Simulation summary

We ran r²SCAN on WMo2Se2Te4 in P-6m2 and found that its theoretical largest spacing between adjacent energy levels near the Fermi level is 0.611 eV and its theoretical energy of the lowest unoccupied state relative to the highest occupied state is 0.611 eV.
When LaPtPdGa2(100) in #129 (6.5 Å thick layer) is calculated with HSE12s, the density of states within about 0.2 eV of the Fermi energy is 0.443 states/eV per atom.
When Ag7Zn2Ga2 in #44 is calculated with r2SCAN+SOC, the density of states within about 0.4 eV of the Fermi energy is 0.244 states/eV per atom.
When a Sb_Bi center in orthorhombic BiCrO3 (sublattice concentration 1/8) is calculated with DD-r2SCANH (remark: not the ground state), the total spin moment ms of the cell is 24 Bohr magnetons and the maximum local spin moment is 2.584 Bohr magnetons.
When Cu substituting for Co in Co2NiGa3 in P4/mmm (1 in 8) is calculated with HSE06, the density of states within about 0.4 eV of the Fermi energy is 0.274 states/eV per atom.
When a Bi_Se center (site 7 of 7) in a sheet of Sn4SSe7 (sublattice concentration 1/21) is calculated with SCAN+rVV10 (remark: doubtful), the work function φ is 5.8 eV.
We ran MACE-MPA-0 (machine-learned potential) on CaYSeS in R3m and found that its volume per atom is 24 Å^3/atom.
When InGa2N2As in #156 is calculated with PBEsol, the bulk modulus K is 109 GPa.
When a Li_Co center in B2 CoAl (sublattice concentration 1/16) is calculated with BEEF-vdW, the energy of substitution is 1.1 eV.
When YAgSSe in R-3m is calculated with r²SCAN, the a-axis length is 4.402 Å and the lattice parameter c is 33.40 Å.
We ran PBEsol on the (110) surface of Cs5HBr4 in I4/mmm (10.7 Å film) and found that its valence band maximum below the vacuum level is 3.7 eV.
When a Pb_Al center (next to 2 N) in Ga3Al2N2As3 in #8 (sublattice concentration 1/8) is calculated with PET-OMAD-S+D3(BJ) (machine-learned potential), the energy of substitution is 2.0 eV.
When a Bi_Se center (site 2 of 3) in HfPt2S3Se3 in #156 (sublattice concentration 1/12) is calculated with LDA (remark: doubtful: it includes the strain energy of another functional's geometry), the energy of substitution is 2.3 eV.
We ran HSEsol on Ti3NiAg2Al15 in #8 and found that its theoretical band gap Eg is 0.0 eV.
We ran PBEsol+D3(BJ) on Sn3S4Se2 in #12 (remark: doubtful: it includes the strain energy of another functional's geometry) and found that its E_f is -0.5 eV per atom.
When Sc3RuCo2Sn3(10-10) in #189 (19.2 Å thick layer) is calculated with HSE06, the density of states within about 0.2 eV of the Fermi energy is 0.227 states/eV per atom, the spin polarization around the Fermi energy is 43.51 % and the maximum local spin moment is 1.711 Bohr magnetons.